Computed values

r2SCAN meta-GGA run on tetragonal titanium trialuminide (I4/mmm), Mg_Al, Al 4d site, D0_22 structure finished: relaxation volume in a 256-site supercell = 5.7 Å³, nearest defect atom–Al distance = 2.74 angstrom, Bader charge of the Mg defect atom = 1.51 e
ωB97M-V/C-PCM//B3LYP-D4 run on aqueous Si-O scission with H3PO4 as the etching species (SiF3-OSiH3 cluster for SiO2), microsolvated by 3 extra waters, 1 mol/L etchant, associative route (remark: this method missed its lab check) finished: ΔGPC relative to isolated reactants (T = 25 °C) = 38.4 kJ/mol
dielectric-dependent range-separated hybrid r2SCAN run on Br adatom on a freestanding 2H-WSe2 monolayer (remark: a charge is only barely stable) finished: ground-state charge for electron chemical potential at midgap = -1 e, largest stable q (signed) = 1 e, q_min (stable charge states) = -1 e
r2SCAN meta-GGA run on non-crystalline In–Ga–Zn oxide with [In]:[Ga]:[Zn] = 10:1:1, O atom (bonded to 2 In and 2 Zn; 3.27 Å from the defect) at interstitial H (charge -1; as H on metal; nearest metals In at 1.7 Å, In at 2.2 Å, Zn at 2.3 Å, Zn at 3.4 Å and In at 3.5 Å) (remark: such values missed their lab check; a learned potential made the glass; usually not the lowest form at this charge; includes a lasting rearrangement of the glass) finished: oxygen-17 quadrupolar coupling C_Q = -1.55 MHz, ηQ = 0.19